DD-r2SCANH with spin-orbit coupling run on RbAlW2O8 [P-3m1] finished: excess of the least direct gap over the band gap by DD-r2SCANH = 0.00 eV
DD-r2SCANH run on monoclinic (SF₆)(F₂) [No. 12] finished: excess of the least direct gap over the band gap by DD-r2SCANH = 0.12 eV
DD-r2SCANH with spin-orbit coupling run on monoclinic HgPdO₂ [No. 14] finished: excess of the least direct gap over the band gap by DD-r2SCANH = 0.34 eV
DD-r2SCANH run on orthorhombic LiScS₂ [No. 59] finished: excess of the least direct gap over the band gap by DD-r2SCANH = 0.05 eV
DD-r2SCANH with spin-orbit coupling run on tetragonal Zn₂SnGeAs₄ [No. 82] finished: excess of the least direct gap over the band gap by DD-r2SCANH = 0.00 eV
DD-r2SCANH with spin-orbit coupling run on tetragonal Zn₂SF₂ [No. 137] finished: excess of the least direct gap over the band gap by DD-r2SCANH = 0.17 eV
DD-r2SCANH with spin-orbit coupling run on orthorhombic LaTeBr [No. 62] finished: excess of the least direct gap over the band gap by DD-r2SCANH = 0.02 eV
DD-r2SCANH with spin-orbit coupling run on orthorhombic AgMg₂GaSe₄ [No. 31] finished: excess of the least direct gap over the band gap by DD-r2SCANH = 0.00 eV
DD-r2SCANH with spin-orbit coupling run on rhombohedral Ba₆Ca₆Mg(CO₃)₁₃ [No. 146] finished: excess of the least direct gap over the band gap by DD-r2SCANH = 0.04 eV
DD-r2SCANH run on orthorhombic CF₂ [No. 62] finished: excess of the least direct gap over the band gap by DD-r2SCANH = 0.01 eV
DD-r2SCANH with spin-orbit coupling run on trigonal Sr₃Al₂O₃(BO₃)₂ [No. 164] finished: excess of the least direct gap over the band gap by DD-r2SCANH = 0.07 eV
DD-r2SCANH run on monoclinic CrTi₄O₁₁ [No. 11] finished: excess of the least direct gap over the band gap by DD-r2SCANH = 0.45 eV